DFT results

## gas-phase reaction ReCp(CO)2(PMe3) → ReCp(CO)2 + PMe3
PBE0-D3(BJ) results
initial-state Re-P bond length for the ligand that is lost: 2.314 angstrom
overall Wiberg-Mayer bond order between the leaving ligand and the rest of the complex: 0.73
relaxed bond stiffness (inverse compliance) of the bond being cleaved: 237 N/m
total Bader charge of the departing ligand in the reactant complex: 0.21 e
bond snapping energy (electronic, unrelaxed fragments): 329 kJ mol⁻¹